{"compound": "ordered Mg0.5Cd0.25Hg0.25Te", "space_group": "I-4, #82", "system": "ε_biax = +1.5% in the (001) plane", "method": "HSE06", "theoretical Eg (direct) [eV]": 1.820, "harmonic average of the effective mass of holes over crystal directions [m_e]": 0.331, "strain energy Es [meV per atom]": 1.816, "half-trace of the in-plane stress tensor (compression negative) [GPa]": 0.578}